Rh (Fm3̄m, cubic), manganese replacing rhodium at the pure edge (1/2)⟨110⟩ dislocation, Burgers vector 1/2⟨110⟩, line along ⟨112⟩, glide plane (111), one defect per 9.3 Å of line by GGA-PBEsol -> Mn nearest-neighbour distance at the dislocation core 2.49 Å, Löwdin Q(Mn), core site 0.48 e, Hirshfeld moment on the Mn atom at the dislocation core 2.58 Bohr magnetons, core-centre distance of the minimum-energy site 2.9 Å, excess Voronoi volume of the lowest-energy site, evaluated in the undecorated dislocation core -2.1 %
additional manganese atom in the amorphous SiO₂ matrix, charge +3, mean over cells' lowest sites by r²SCAN (remark: this method missed its lab check; a learned potential made the glass) -> d_NN of Mn 1.84 Å
Mo (Im3̄m, cubic), substitutional Mn (Mo site) at the 1/2⟨111⟩ dislocation of screw character, Burgers vector 1/2⟨111⟩, line along ⟨111⟩, one defect per 8.1 Å of line by GGA-PBEsol -> d_NN(Mn) in the bulk 2.7 Å, Lowdin charge of Mn, bulk 0.42 e, m_Hirshfeld(Mn) in the bulk 2.09 Bohr magnetons
Ni (Fm3̄m, cubic), manganese replacing nickel at the pure edge (1/2)⟨110⟩ dislocation, Burgers vector 1/2⟨110⟩, line along ⟨112⟩, glide plane (111), one defect per 8.7 Å of line by RPBE -> d_NN(Mn) in the bulk 2.53 Å, Lowdin charge of Mn, bulk 0.30 e, m_Hirshfeld(Mn) in the bulk 3.16 Bohr magnetons
Ru (P6₃/mmc, hexagonal), Mn substituting for Ru at the basal ⟨a⟩ edge dislocation, Burgers vector 1/3⟨11-20⟩, line along ⟨1-100⟩, glide plane (0001), one defect per 9.3 Å of line by GGA-PBEsol -> Mn nearest-neighbour distance at the dislocation core 2.43 Å, Löwdin Q(Mn), core site 0.36 e, Hirshfeld moment on the Mn atom at the dislocation core 1.17 Bohr magnetons, core-centre distance of the minimum-energy site 2.3 Å, excess Voronoi volume of the lowest-energy site, evaluated in the undecorated dislocation core -2.1 %
Cu (Fm3̄m, cubic), Mn_Cu at the 60° 1/2⟨110⟩ dislocation, Burgers vector 1/2⟨110⟩, line along ⟨110⟩, glide plane (111), one defect per 7.6 Å of line by GGA-PBEsol -> Mn nearest-neighbour distance at the dislocation core 2.47 Å, Löwdin Q(Mn), core site 0.25 e, Hirshfeld moment on the Mn atom at the dislocation core 3.54 Bohr magnetons, core-centre distance of the minimum-energy site 3.5 Å, excess Voronoi volume of the lowest-energy site, evaluated in the undecorated dislocation core 5.9 %